{"formula": "α-cristobalite SiO2(101) slab with 4.9 single Si–OH groups per square nanometer of surface", "case": "reaction O-H* + Si2Cl6 + NMe3 → O-Si(SiCl3)Cl2* + NMe3·HCl (first ligand exchange; SiCl3 = trichlorosilyl), periodic cell with a 1.63 nm² cross section", "xc": "RPBE//r2SCAN+rVV10", "remark": "r2SCAN+rVV10 missed its lab check on barriers; a higher saddle may lie on the way; other bonds change too; the relay never takes the proton", "Ea from an intermediate [eV]": 1.63, "ETS relative to the separated reactants [eV]": 1.20, "reverse barrier from the adsorbed products [eV]": 1.81, "largest energy rise from any state to any later state along the reaction coordinate, including product desorption [eV]": 1.63}